First-principles data

r2SCAN run on tetragonal BaAgSi₃ (barium silver silicide) [I4mm] finished: shear modulus = 43.8 GPa, Young's modulus = 109 GPa, Poisson ratio = 0.24, density = 5.20 g/cm³, hydrostatic bulk modulus = 70.6 GPa, universal anisotropy index = 0.31
r2SCAN run on tetragonal Fe-Ir compound FeIr₈ [I4/mmm] finished: shear modulus = 204 GPa, Young's modulus = 511 GPa, Poisson ratio = 0.25, density = 21 g/cm³, hydrostatic bulk modulus = 344 GPa, universal anisotropy index = 0.23
r2SCAN run on cubic PdAsSe [P2₁3] finished: shear modulus = 39.3 GPa, Young's modulus = 105 GPa, Poisson ratio = 0.33, density = 7.46 g/cm³, hydrostatic bulk modulus = 104 GPa, universal anisotropy index = 0.16; vs measured: PdAsSe (kalungaite, Pa-3): density = 7.59 g/cm³ (calculated from X-ray cell, natural mineral)
r2SCAN run on monoclinic Ni-Pt compound NiPt₃ [C2/m] finished: shear modulus = 85.2 GPa, Young's modulus = 229 GPa, Poisson ratio = 0.34, density = 18.6 g/cm³, hydrostatic bulk modulus = 243 GPa, universal anisotropy index = 0.42
r2SCAN+rVV10 run on orthorhombic La-Y-Bi compound La₃YBi₄ [Cmmm] finished: shear modulus = 31.7 GPa, Young's modulus = 79.7 GPa, Poisson ratio = 0.26, density = 7.94 g/cm³, hydrostatic bulk modulus = 54.5 GPa, universal anisotropy index = 1.5
r2SCAN run on cubic Li3Bi [Fm-3m] finished: shear modulus = 23.7 GPa, Young's modulus = 56.1 GPa, Poisson ratio = 0.18, density = 5.07 g/cm³, hydrostatic bulk modulus = 29.7 GPa, universal anisotropy index = 3.6; vs measured: density = 5.03 g/cm³ (X-ray density)
r2SCAN run on NdMgSn [I4/mmm] finished: shear modulus = 40.0 GPa, Young's modulus = 97.5 GPa, Poisson ratio = 0.22, density = 5.81 g/cm³, hydrostatic bulk modulus = 57.5 GPa, universal anisotropy index = 0.67
r2SCAN run on hexagonal Sc₂Co₃Si (scandium cobalt silicide) [P6₃/mmc] finished: shear modulus = 65.3 GPa, Young's modulus = 169 GPa, Poisson ratio = 0.29, density = 5.90 g/cm³, hydrostatic bulk modulus = 135 GPa, universal anisotropy index = 0.34